Computed values

LiCoSbO4 (Imma) / PBE+U / cell length a: 6.027 Å / b: 6.195 Å / c-axis length: 8.830 Å
TiRu₂IrO₈ (P2/m) / vdW-DF2 / calculated band gap: 0.00 eV
Ta₂W₃ (C2/m) / r2SCAN / density of states N(E) averaged over approximately E_F ± 0.2 eV: 0.526 states/eV per atom
wurtzite aluminum antimonide / PBE / hardness (Vickers, empirical estimate): 4.300 GPa / transverse sound velocity v_t of the polycrystalline aggregate: 2.632 km s⁻¹ / Debye characteristic temperature from elastic data: 280.2 K; vs experiment: AlSb (F-43m): transverse speed of sound 2.84 km/s, Debye temperature 292 K (referred to 0 K); AlSb (zincblende, F-43m): Knoop hardness 413 kgf/mm² (300 K)
ordered Mg₀.₅Cd₀.₂₅Zn₀.₂₅O (P4mm), +1.6% uniaxial strain along [110] / PBEsol / average volume per atom: 10.7 A^3/atom
Zn₅Hg₂SeTe₆ (Imm2), on the lattice of Cd5Hg2SeTe6 / HSE06 / calculated smallest direct gap: 0.750 eV
MgZn₂Se₃ (Pmm2) / PBE / crystallographic density D_x: 4.399 g/cc / average distance from each atom to its closest neighbor: 2.502 Å / cell length a: 4.111 Å / b: 12.35 Å / c-axis length: 5.826 Å / average of the 4 shortest interatomic distances from the Se site: 2.522 Å
LaTiPt₂ (Fm-3m) / PBE (remark: not the ground state; doubtful) / largest single-site spin moment (m_max): 0.937 Bohr magnetons
TiNbRu₂ (P4/mmm) / PBEsol (remark: without LO-TO splitting) / highest phonon wavenumber at q = 0 (without LO–TO splitting): 298 1/cm
aluminium tantalate (Cmmm) / GW (G0W0@LDA) / calculated smallest direct gap: 3.759 eV
ordered PbSnSe₀.₅Te₁.₅ (Pmmm) / PBEsol / E_form: -0.36 eV atom⁻¹
LiAlIr4O8 (F-43m) / LDA / calculated band gap: 0.75 eV